{"compound": "cubic yttrium(III) oxide", "system": "V_Y-N_O pair, charge +4, C1 symmetry", "method": "PBEsol at r²SCAN's lattice", "interatomic distance d_N–O from the defect N, averaged over 3 adjacent O atoms [Å]": 1.260}